With optB88-vdW//rev-vdW-DF2, we obtain for IrCl(CO)(ads) on CO-precovered Ir(111) with a CO areal density of 3.9 × 10^14 cm⁻² (lateral cell area: 1.03 nm²) (remark: the same calculation in rev-vdW-DF2 missed its lab check on clean surfaces) a formation energy (against Ir(s), CH4(g), H2O(g), HCl(g) and H2(g)) of 0.97 eV and a change in adsorption energy from the clean surface (positive if weaker) of 0.26 eV.

Calculations on an O atom (bonded to 3 In; 3.75 Å from the defect) at interstitial H (charge -1; as H on metal; nearest metals In at 1.9 Å, In at 2.0 Å, In at 2.8 Å, In at 2.8 Å and In at 3.1 Å) in amorphous In2O3 with HSE06 on r2SCAN geometries (remark: such values missed their lab check; a learned potential made the glass; usually not the lowest form at this charge; includes a lasting rearrangement of the glass) yield a quadrupole coupling C_Q of ¹⁷O of 5.72 MHz.

Calculations on the point defect Mo_B in c-BAs (charge state -1, free-carrier scattering neglected) with HSE06 (partly with r2SCAN force constants) + T-matrix and Boltzmann transport (remark: the same calculation in r2SCAN missed its lab check on dopants that give free carriers; from a small supercell, whose images affect the defect strongly) yield a lattice thermal conductivity at 300 K (1e17 defects/cm³) of 1580 W/(m K), a lattice thermal conductivity at 300 K (1e18 defects/cm³) of 1250 W/(m K), a lattice thermal conductivity at 300 K (1e19 defects/cm³) of 512 W/(m K), a lattice thermal conductivity at 300 K (1e20 defects/cm³) of 133 W/(m K) and a lattice thermal conductivity at 300 K (1e21 defects/cm³) of 42.3 W/(m K).

Calculations on one Re atom on free-standing pristine monolayer h-BN with HSE06+rVV10 on r2SCAN+rVV10 geometries (remark: the same calculation in r2SCAN+rVV10 missed its lab check; a second code binds it more weakly) yield a binding energy (at its deepest site, against the free atom, positive if bound) of 0.21 eV and an energy relative to the free atom (at the transition state for passing through) of 5.13 eV.